The reaction O-H* + HfCl4 → O-HfCl3* + HCl at a full inhibitor layer of butanethiol (bound by BuSH + OH* → C4H9S* + H2O; 3.8 per nm²), less one molecule per cell, on m-HfO₂(-111) with surface hydroxyls present as bridging OH (2.3 nm⁻²) and terminal OH (2.3 nm⁻²) (1.31 nm² cell, gas at 10 Pa) was studied in transition-state theory on r²SCAN+rVV10 (remark: not checked against measurements; from a constrained structure, not a true saddle; with estimated vibrations), where its Arrhenius activation energy referenced to the adsorbed state at 250 °C equals 0.69 eV, its log10 of the prefactor of the reaction from the adsorbed state in s⁻¹ at 250 °C equals 13.1, its decadic logarithm of the rate coefficient in s⁻¹ for reaction out of the adsorbed state at 250 °C equals 6.4, its log10(k_−1/s⁻¹) for the reverse step at 250 °C equals 12.7 and its log10 of the reaction probability at 250 °C equals 0.0.
The reaction C8H17S* → C8H17* + S* at a full inhibitor layer of 1-octanethiol (bound by OctSH → C8H17S* + ½ H2; 6.1 per nm²) on bare W(110) (1.48 nm² cell) was studied in transition-state theory on optB88-vdW//r²SCAN+rVV10 (remark: r2SCAN+rVV10 missed its lab check on layers' densities and losses; with estimated vibrations), where its forward activation energy from the Arrhenius equation at 250 °C equals 0.59 eV, its common logarithm of the forward-reaction rate coefficient in s⁻¹ at 250 °C equals 7.4 and its log10 of the forward rate per site in s⁻¹ at 250 °C, ignoring the reverse reaction equals 7.4.
Within transition-state theory on rev-vdW-DF2//r²SCAN+rVV10, bis(ethylcyclopentadienyl)ruthenium adsorbed on a full inhibitor layer of phenylphosphonic acid (bound by PhPO3H2 + OH* → PC6H6O3* + H2O; 3.4 per nm²) on amorphous SiO₂ with 4.1 OH per 100 Å² of surface (1.45 nm² cell, gas at 10 Pa) (remark: not checked against measurements; one patch of a glass that a learned potential made; the slab has a lower form; with estimated vibrations) is found to have a log10 of the equilibrium fractional coverage by the intact molecule at 250 °C, ignoring reactions of -9.3.
The reaction Ru(EtCp)2 → C14H17Ru* + H* (by C-H scission; Ru(EtCp)2 = bis(ethylcyclopentadienyl)ruthenium) at a full inhibitor layer of phenylphosphonic acid (bound by PhPO3H2 → PC6H6O3* + ½ H2; 1.9 per nm²), less one molecule per cell, on bare ruthenium(0001) (1.57 nm² cell) was studied in rev-vdW-DF2//r²SCAN+rVV10 (remark: not checked against measurements), where its transition-state energy relative to the separated reactants equals -0.99 eV, its activation energy from the adsorbed state equals 0.08 eV, its increase in TS energy caused by the inhibitor, relative to the uninhibited surface, each at its best site equals 0.85 eV and its E(adsorbed products) − E(separated reactants) equals -1.70 eV.
The reaction O-[C6H11]* + Ru(EtCp)2 → O-Ru(EtCp)* + [C6H11]EtCp (Ru(EtCp)2 = bis(ethylcyclopentadienyl)ruthenium) at a full inhibitor layer of 3-hexyne (bound by hexyne + H* → C6H11*; 3.1 per nm²), less one molecule per cell, on TiN(111), with a full layer of O in the places of the next N, and H on one O in three (1.62 nm² cell) was studied in r²SCAN+rVV10 (remark: not checked against measurements; a surface atom is drawn up, over an unknown barrier; from a constrained structure, not a true saddle; other bonds change too), where its transition-state energy relative to the separated reactants equals 4.88 eV and its activation energy from the adsorbed state equals 5.49 eV.
The reaction N-H* + CCTBA → N-Co2(CO)6(C6H10·H)* (with further changes of bonds; CCTBA = dicobalt hexacarbonyl tert-butylacetylene) on a-Si₃N₄ surface bearing 4.3 NH₂ groups and 4.3 NH groups per nm² (1.16 nm² cell) was studied in HSE06-D3(BJ)//r²SCAN+rVV10 (remark: r2SCAN+rVV10 missed its lab check on barriers; a higher saddle may lie on the way; a lower path may exist; its edge-sharing tetrahedra may be unusually reactive; one patch of a glass that a learned potential made; the slab has a lower form), where its transition-state energy relative to the separated reactants equals 1.17 eV.
Within transition-state theory on r²SCAN+rVV10, the reaction RuCp2 → Ru(C5H5)* + C5H5* (RuCp2 = bis(cyclopentadienyl)ruthenium) on Mo native oxide, modeled as a-MoO₃ with 4.1 OH/nm² (1.46 nm² cell, gas at 10 Pa) (remark: this method missed its lab check on sticking probabilities; a higher saddle may lie on the way; a lower path may exist; a structure isn't fully relaxed; an electron probably moves on adsorption; one patch of a glass that a learned potential made; the adsorbed molecule is an ion; the path was followed in a higher electronic state; the product can fall back, so it assumes a further step that takes 1 s; the saddle covers only part of the step; with estimated vibrations) is found to have a log10 of net reaction events per site per second at 150 °C, disregarding competing reactions of -34.1, a log10 of net reaction events per site per second at 250 °C, disregarding competing reactions of -29.9, a log10 of net reaction events per site per second at 350 °C, disregarding competing reactions of -27.2 and a log10 of net reaction events per site per second at 450 °C, disregarding competing reactions of -25.2.
Within transition-state theory on rev-vdW-DF2//r²SCAN+rVV10, the reaction Si-H* + MoCl5 → Si-Cl* + MoHCl4 on Si(110), with one H on each top Si atom (1.25 nm² cell, gas at 10 Pa) (remark: this method missed its lab check on sticking probabilities) is found to have a decadic logarithm of the rate coefficient in s⁻¹ for reaction out of the adsorbed state at 250 °C of 4.0.
The reaction Ru(C6H6)(chd) → C12H13Ru* + H* (by C-H scission; Ru(C6H6)(chd) = (benzene)(1,3-cyclohexadiene)ruthenium) at a full inhibitor layer of butanethiol (bound by BuSH → C4H9S* + ½ H2; 6.1 per nm²), less one molecule per cell, on bare copper(111) (1.48 nm² cell) was studied in optB88-vdW//r²SCAN+rVV10 (remark: not checked against measurements), where its transition-state energy relative to the separated reactants equals 2.23 eV, its activation energy from the adsorbed state equals 3.00 eV, its increase in TS energy caused by the inhibitor, relative to the uninhibited surface, each at its best site equals 2.00 eV and its E(adsorbed products) − E(separated reactants) equals 1.78 eV.
Within transition-state theory on optB88-vdW//r²SCAN+rVV10, the reaction O-H* + MoCl5 → O-MoCl4* + HCl at a full inhibitor layer of 3-hexyne (bound by hexyne + H* → C6H11*; 2.7 per nm²), less one molecule per cell, on amorphous WO₃, OH coverage 4.1 nm⁻² (native WOx model) (1.46 nm² cell, gas at 10 Pa) (remark: not checked against measurements; from a constrained structure, not a true saddle; one patch of a glass that a learned potential made; the products lie above the transition state; with estimated vibrations) is found to have an Arrhenius activation energy referenced to the adsorbed state at 400 °C of 0.95 eV, a decadic logarithm of the rate coefficient in s⁻¹ for reaction out of the adsorbed state at 400 °C of 6.9 and a log10 of the reaction probability at 400 °C of -4.1.
Within transition-state theory on r²SCAN+rVV10, the reaction [C6H5N]H* + Hf(NMe2)4 → [C6H5N]Hf(NMe2)3* + HNMe2 (Hf(NMe2)4 = tetrakis(dimethylamido)hafnium) at a full inhibitor layer of aniline (bound by aniline → C6H6N* + ½ H2; 3.4 per nm²) on bare WC(0001), ending in W (0.88 nm² cell, gas at 10 Pa) (remark: not checked against measurements; the layer has a lower form; with estimated vibrations) is found to have a log10(k_−1/s⁻¹) for the reverse step at 250 °C of 3.7, an Arrhenius activation energy for desorption of the gaseous product at 250 °C of 0.82 eV, a log10(A_des / s⁻¹) for the gaseous product at 250 °C of 18.4, a log10 k_des (k_des in s⁻¹) for the gaseous product at 250 °C of 10.6 and a log10 of the reaction probability at 250 °C of -5.0.